Computed values

compound & space group & case & theory & result \\
\hline
LuBa$_2$Cu$_3$O$_6$ & #123 & -2% biaxial strain in the (110) plane & DFT-PBEsol & density of states within about 0.4 eV of the Fermi level 0.335 states/eV per atom; energy relative to the unstrained cell 6.955 meV/atom; mean in-plane stress, positive in tension -4.188 GPa \\
NiCu & #221 & at 12 GPa & WC & net moment 0.07 μB per atom \\